Computed values

A Zr substitutional on La in LaPbO$_{2}$Cl (P2$_{1}$/m) (site fraction 1/6) was studied in PET-OMat-S+D3(BJ) (machine-learned potential), where its ΔE$_{sub}$ equals 1.10 eV.
Within r2SCAN, Mg$_{5}$Cu (P$\bar{6}$2m) is found to have a length of lattice vector a of 5.308 angstrom, a c-axis lattice parameter of 4.839 angstrom, a crystal density of 2.603 g/cm^3, an average nearest-neighbour interatomic distance of 2.951 angstrom and a shortest interatomic distance of 2.903 angstrom.